| formula | space group | theory | remark | result |
|---|---|---|---|---|
| Bi3Se4 (0001) (R-3m)/Ag3Sn (001) (Pmmn) stack | - | r²SCAN+rVV10 | - | ideal work of separation 0.591 J m-2; shortest distance across the interface 2.78 angstrom; Φ(Bi3Se4) − Φ(Ag3Sn) 0.360 eV |
| Fm-3m TiN(100) on I-42m Cu2CdSnTe4(001) | - | r²SCAN+rVV10 | - | shortest distance across the interface 1.93 angstrom; dipole-induced potential shift at the interface -1.41 eV |
| Ni (110) (Fm-3m)/LiAlGe (110) (F-43m) stack | - | r²SCAN+rVV10 | - | shortest distance across the interface 2.42 angstrom; dipole-induced potential shift at the interface 0.438 eV |
| CoSi2 (111) (Fm-3m)/Ag3PSe4 (110) (Pmn21) stack | - | r²SCAN+rVV10 | this method failed a lab check: work of separation | ideal work of separation 1.18 J m-2 |
| P4/mmm CoPt(100) on P42/nmc ZrO2(100) | - | r²SCAN+rVV10 with HSE06 band edges | this method failed a lab check: a barrier's change between two metals on one substrate | n-type Schottky barrier 1.86 eV; p-type Schottky barrier 3.83 eV |
| SnO2 (100) (P42/mnm) deposited on Si3N4 (10-10) (P31c) | - | r²SCAN+rVV10 with HSE06 band edges | - | valence band offset ΔE_v (positive if lower in Si3N4) -1.67 eV; conduction band offset ΔE_c (positive if lower in Si3N4) -4.96 eV |
| PbTe (100) (Fm-3m)/NaF (100) (Fm-3m) stack | - | r²SCAN+rVV10 | - | ideal work of separation 0.291 J m-2; shortest distance across the interface 3.02 angstrom; dipole-induced potential shift at the interface 0.928 eV |
| AuSn (10-10) (P63/mmc)/CaHI (001) (P4/nmm) | - | r²SCAN+rVV10 with HSE06 band edges | this method failed a lab check: a barrier's change between two metals on one substrate | n-type Schottky barrier 1.42 eV; p-type Schottky barrier 2.50 eV |
| ordered In0.75Ga0.25N | Cm, #8 | DFT-HSE06 | or more | smallest HSE06-calculated vertical energy difference between the electron band and the next band near the CB edge 3 eV |
| film of Pb3Al on HfO2 | - | r²SCAN with HSE06 band edges | a learned potential made the glass; doubtful | p-type Schottky barrier 4.12 eV |
| I41/amd YVO4(100) on Ibam Ba2ZnAs2(010) | - | r²SCAN+rVV10 | - | ideal work of separation 0.707 J m-2; shortest distance across the interface 2.78 angstrom; dipole-induced potential shift at the interface 1.75 eV |
| YMg (111) (Pm-3m)/LaZn5 (0001) (P6/mmm) stack | - | r²SCAN+rVV10 | - | ideal work of separation 3.28 J m-2; shortest distance across the interface 2.78 angstrom; Φ(YMg) − Φ(LaZn5) -1.91 eV |